compound  space group  functional  remark  result
cubic Zr₂Ru₆C  #225  mBEEF  -  D(E) averaged from about 0.2 eV below to about 0.2 eV above E_F 0.717 states/eV per atom
tetragonal RbCuFeTe₂  #119  LDA  not the ground state  D(E) averaged from about 0.2 eV below to about 0.2 eV above E_F 0.833 states/eV per atom; spin polarisation near the Fermi level -65.05 %; max. atomic spin moment m_s 3.062 Bohr magnetons
tetragonal Ti₄CrMoCo₂  #123  vdW-DF-C09  -  D(E) averaged from about 0.2 eV below to about 0.2 eV above E_F 1.028 states/eV per atom; spin polarisation near the Fermi level -10.47 %; max. atomic spin moment m_s 1.322 Bohr magnetons
tetragonal MgLaAgPb₂  #119  LDA  -  D(E) averaged from about 0.2 eV below to about 0.2 eV above E_F 0.585 states/eV per atom